Computed values

Compound & Space group & System & Theory & Remark & Result \\
\hline
fcc Ir Σ3(112)[1-10] symmetric tilt GB with Ag solute & - & taking the place of iridium atoms, 5.52 solute atoms per square nanometre & r2SCAN & - & shortest Ag–Ir interatomic distance 2.71 angstrom; closest Ag-Ag approach 2.72 angstrom; silver solute charge by Bader partitioning 0.19 e; expansion normal to the boundary relative to the clean boundary 0.09 angstrom \\
fluorinated bixbyite In2O3(111) surface (3.4 bridging F/nm²) & - & surface In atom (bonded to 5 O, and to O of the adsorbate; 1.5 Å below the adsorbate-free surface's top heavy atom) beside reacted acetylacetone (enol) (split into C5H7O2 (on In) and H (on O)), coverage 0.56 × 10¹⁴ cm⁻² & r2SCAN ΔSCF on r2SCAN+rVV10 geometries & its lab check passed, but had no case like this; its calibration, in a metal, may not carry over; other products may be lower & E_B(In 3d5/2) (adsorbate-free surface E_vac = 0, calibrated to one experimental line) 450.40 eV \\
HCl-adsorbed anatase TiO2(001) (3.1 HCl/nm², initially bare) & - & surface unit cell of 1.28 nm² & r2SCAN+rVV10 & a rebuilt layer, which a real surface needn't reach; the starting surface has a lower form & ⟨q_Bader⟩ before modification, surface O sites taking up 1 added H -1.10 e; mean QTAIM (Bader) atomic charge of surface O in the modified surface, 1 added H attached -1.13 e; average initial length of the O–Ti back bonds left unbroken by the modification, for surface O atoms that bond to 1 added H 2.195 angstrom; mean d(O–Ti) of intact back bonds, post-modification, surface O with 1 added H 1.748 angstrom \\
Mo(110) covered by a half-monolayer O adlayer in threefold hollows, (2×1) periodicity & - & one impact of a neutral 25 eV Kr atom, incident along the normal, on a line that passes 0.97 Å from Mo 0.1 Å below the top and 1.70 Å from Mo at the top, slab at 0 K, depths below the host's highest atom, negative above it & r2SCAN molecular dynamics & one trajectory, not a mean & depth coordinate of the projectile at time 1.3 fs -4.12 angstrom; depth coordinate of the projectile at time 9.8 fs -3.47 angstrom; depth coordinate of the projectile at time 18.4 fs -2.82 angstrom; depth coordinate of the projectile at time 27.1 fs -2.17 angstrom; depth coordinate of the projectile at time 36.3 fs -1.53 angstrom; depth coordinate of the projectile at time 40.7 fs -1.29 angstrom \\
amorphous Al2O3 bearing 7.2 OH groups per square nanometer & - & C atom (in C16H41HfN4; bonded to 2 H, N and C; C-N 1.46 Å, C-C 1.53 Å; one of 7 alike) of reacted Hf(NEt2)4 (turned into C16H41HfN4 (with H from the slab, on O)), coverage 0.45 × 10¹⁴ cm⁻² & r2SCAN+rVV10 & one small patch, and a learned potential made the glass; the surface is metastable, as it has a lower form; other products may be lower & minimum bond distance r_min(C–H) 1.10 angstrom; largest bond length d(C–H) 1.11 angstrom; height above the topmost non-hydrogen atom of the adsorbate-free surface 2.2 angstrom \\
surface-hydroxylated m-ZrO2(-111) (4.5 OH_br/nm²) & - & surface Zr atom (bonded to 6 O, and to Cl of the adsorbate; 1.6 Å below the adsorbate-free surface's top heavy atom) beside the adsorbed product of the step O-H* + O-HfCl3* → (O)2HfCl2* + HCl (earlier: HfCl4 binds at O-H and loses Cl as HCl), coverage 0.75 × 10¹⁴ cm⁻² & r2SCAN on r2SCAN+rVV10 geometries & the product may have lower forms & ground-state partial charge on Zr from Bader analysis 2.64 e; Bader charge of Zr with the core hole (hole charge included) 2.69 e \\
BPSG with an atomic ratio B:P:Si = 3:2:14 (modeled as Si28B6P4O75) & - & reaction P-O + HCl → P-Cl + H-O of one molecule with one P-O bond, at one 1.57 Å bond of the attacked PO4 unit, selected for low transition-state energy, the leaving O bridging 1 P and 1 Si at an angle of 151° & PBE0-D3(BJ) on r2SCAN+rVV10 geometries & the glass is a bond-switching model; the highest of 3 saddles & theoretical zone-center band gap of the transition-state supercell 7.50 eV \\
hexagonal NTa & #187 & Cd in an interstitial position & r2SCAN & not checked against measurements; a structure wasn't relaxed in its final electronic state; a lower, disordered structure isn't counted; it pushes an atom of Ta off its site & dissolution energy of Cd, referenced to bulk Cd 15.64 eV \\
an α-In2Se3-type monolayer of Al2Se3 at the transition state of uniform reversal with its dipole opposite to the polar form's & - & the polar form is taken with its fourfold metal below and sixfold above, in an applied vertical field D/ε0, positive upward, atoms held fixed & PBEsol & not checked against measurements & E − E_polar at -2 V/nm 106.68 meV per 5-atom cell; E − E_polar at -1 V/nm 86.97 meV per 5-atom cell; E − E_polar at -0.4 V/nm 75.18 meV per 5-atom cell; E − E_polar at 0 V/nm 67.32 meV per 5-atom cell; E − E_polar at 0.4 V/nm 59.48 meV per 5-atom cell; E − E_polar at 1 V/nm 47.74 meV per 5-atom cell \\
P & Cmce & black-phosphorus-type structure, axes a < c < b, in tension along [100], other stresses relaxed & r2SCAN+rVV10 & on a k-mesh that may miss the band edges & theoretical energy gap E_g at tensile strain ε = 12.5% 0.00 eV; theoretical energy gap E_g at tensile strain ε = 15% 0.00 eV; theoretical energy gap E_g at tensile strain ε = 17.5% 0.00 eV; theoretical energy gap E_g at tensile strain ε = 20% 0.00 eV \\
clean Al(111) & - & ordered monolayer of the alcohol C10H5F17O (R-OH → RO* + ½ H2, R = 1H,1H,2H,2H-perfluorodecyl), coverage 2.42 molecules nm⁻², 1 per surface cell & rev-vdW-DF2 & not checked against measurements; a thicker slab binds a little more weakly & ΔE_rxn per molecule (vs uncoated surface + gas, negative if favourable) -1.82 eV; area-normalized reaction energy with respect to the uncoated substrate and the vapor (negative values favorable) -4.4 eV/nm² \\
cubic Al2Au & #225 & substitutional Ca on the Au site, chemical-potential range limited by precipitation of the pure elements or by vacancies forming spontaneously, without other compounds as competing phases & optB86b-vdW on r2SCAN geometries & not checked against measurements & defect formation energy of dissolved Ca, Au-rich chemical potentials, bulk Ca reference 3.30 eV; defect formation energy of dissolved Ca, Al-rich chemical potentials, bulk Ca reference 1.98 eV \\
NiSi2 film grown by thermal ALD from sequential NiCl2 and SiH4 exposures, in that order, on Si-terminated NiSi2(111) & - & doses: 10 Pa for 2 s then 100 Pa for 10 s, with 5 s purges & a mean-field microkinetic model on RPBE//rev-vdW-DF2 (worse than guessing on published processes) & this model missed its lab check; growth may be false or begin too cold, as the functionals may put it too far downhill; growth from the precursor alone may be false; some by-products' volatility is assumed; saturation is unsure, as dense layers rebuild the surface; no growth of NiSi2 & net number of Ni atoms deposited per unit area per cycle at 200 °C 0.00 atoms/nm²; net number of Si atoms deposited per unit area per cycle at 200 °C 0.00 atoms/nm²; net number of Ni atoms deposited per unit area per cycle at 400 °C 0.013 atoms/nm²; net number of Si atoms deposited per unit area per cycle at 400 °C 0.00 atoms/nm² \\
LuAlSi & Cmcm & - & r2SCAN with spin–orbit coupling + Boltzmann transport & the same calculation in r2SCAN missed its lab check & a-axis phonon-limited resistivity at 295 K 10.5 μΩ cm; phonon-limited electrical resistivity along b at 295 K 26.1 μΩ cm; ρ_ph along the c axis at 295 K 13.6 μΩ cm; orientationally averaged phonon-limited resistivity at 295 K 14.5 μΩ cm \\
AlN(0001) surface with hydrogen adatoms & - & reaction GaCl(g) + H* → GaHCl* (insertion in a surface bond) at a surface Al atom, H coverage of 3/4 monolayer, surface supercell of 1.00 nm² & transition-state theory on r2SCAN+rVV10 & not checked against measurements; a lower path may exist; other bonds change too & log10 of the gas-surface reaction rate in s⁻¹ per free site at a reactant gas pressure of 1 Torr and 1100 °C 2.0; log10 of the gas-surface reaction rate in s⁻¹ per free site at a reactant gas pressure of 1 Torr and 1350 °C 2.0; log10 of the gas-surface reaction rate in s⁻¹ per free site at a reactant gas pressure of 1 Torr and 1600 °C 2.1 \\
amorphous Ga-Zn-O with Ga:Zn = 1:1 & - & Ga atom (bonded to 4 O; 3.46 Å from the defect) at an O vacancy holding two H (charge +2; as one H on metal and a hydroxyl; the missing O was bonded to 2 Ga and 1 Zn; nearest metals Ga at 1.5 Å, Zn at 2.4 Å, Ga at 2.5 Å, Zn at 3.1 Å and Zn at 3.3 Å) & HSE06 on r2SCAN geometries & such values missed their lab check; a learned potential made the glass & C_Q(⁷¹Ga) -13.7 MHz \\
amorphous In-Ga oxide (In:Ga = 1:2) & - & O atom (bonded to 3 In and 1 Ga; 3.18 Å from the defect) at an O vacancy holding one H (charge +1; as H on metal; the missing O was bonded to 2 In and 2 Ga; nearest metals Ga at 1.9 Å, In at 2.1 Å, In at 2.3 Å, Ga at 2.5 Å and Ga at 3.7 Å) & LAK on r2SCAN geometries & such values missed their lab check; a learned potential made the glass; the structure isn't a minimum in HSE06 & oxygen-17 quadrupolar coupling C_Q 2.74 MHz \\
cubic AsGa & - & As on the Ga site complexed with a vacancy on the Ga sublattice, N↑ − N↓ equivalent to 2 μB at q = +1 and 1 μB at q = 0 & HISS & the same atoms are lower as another defect; the spin is unsure; such values missed their lab check & free-to-bound emission linewidth at 0 K (electron capture in charge state +1) 0.14 eV \\
charge-compensated Y-doped tetragonal HfO2 (P42/nmc) with Y on 12.5% of cation sites and vacancies on 3.12% of O sites & - & coherent with the (111) plane of the polar phase at -2% biaxial strain, in its own most stable orientation, one SQS supercell (Hf28Y4O62) & LDA & not checked against measurements; the tetragonal cell is distorted, and is tetragonal only on average & shortest axis of the pseudocubic unit cell 5.036 angstrom; second-longest pseudocubic lattice parameter 5.045 angstrom; longest pseudocubic lattice constant 5.054 angstrom \\
a-InGaZnO (In:Ga:Zn = 3:2:1) & - & O atom (bonded to 3 In and 1 Zn; 2.86 Å from the defect) at an O vacancy holding one H (charge +1; as H on metal; the missing O was bonded to 2 In, 1 Ga and 1 Zn; nearest metals In at 2.0 Å, In at 2.1 Å, Ga at 2.7 Å, Zn at 2.9 Å and Zn at 3.0 Å) & HSE06 on r2SCAN geometries & such values missed their lab check; a learned potential made the glass; the sign means little, as η is near 1 & oxygen-17 quadrupolar coupling C_Q 3.27 MHz \\
amorphous In-Zn-O with In:Zn = 1:1 & - & In atom (bonded to 6 O; 3.68 Å from the defect) at an O vacancy (charge +2; the missing O was bonded to 2 In and 2 Zn; nearest metals Zn at 2.1 Å, In at 2.3 Å, Zn at 2.5 Å, In at 3.0 Å and In at 3.6 Å) & HSE06 on r2SCAN geometries & such values missed their lab check, which had only other elements; a learned potential made the glass; includes a lasting rearrangement of the glass & QCC C_Q for In-115 -58 MHz \\
(101) surface of α-cristobalite SiO2 with 4.9 Q³ silanols per nm² & - & reaction Si-O-H* + GaMe3 → Si-O-GaMe2* + CH4 (next cycle's ligand exchange; following O-H* + SiCl4 → O-SiCl3* + HCl and then O-SiCl3* + H2O → O-SiCl2(OH)* + HCl and then O-SiCl2(OH)* + H2O → O-SiCl(OH)2* + HCl and then O-SiCl(OH)2* + H2O → O-Si(OH)3* + HCl; the grafted Si is bonded to one O of the surface), 1.63 nm² surface cell & rev-vdW-DF2//r2SCAN+rVV10 & not checked against measurements & ΔE_ads of the pre-reaction complex (negative when bound) -0.70 eV; E(separated products) − E(separated reactants) -1.39 eV; E(separated products) − E(separated reactants) at the best site found -1.64 eV; reaction energy ΔE from non-interacting reactants to adsorbed products, desorption not included -1.49 eV; E_des of the gas-phase product 0.10 eV \\
diamond cubic Si & - & substitutional Se impurity complexed with a substitutional Zn impurity, N↑ − N↓ equivalent to 1 μB at q = +1 and 0 μB at q = 0 & HSE06 & - & (+/0) thermodynamic transition level above the valence band edge 0.03 eV; (+/0) thermodynamic transition level below the conduction band edge 1.11 eV \\
cubic AlRu & #221 & substitutional Y on the Ru site, chemical-potential range limited by precipitation of the pure elements or by vacancies forming spontaneously, without other compounds as competing phases & PBEsol on r2SCAN geometries & not checked against measurements & defect formation energy of dissolved Y, Ru-rich chemical potentials, bulk Y reference 1.55 eV; defect formation energy of dissolved Y, Al-rich chemical potentials, bulk Y reference 0.29 eV \\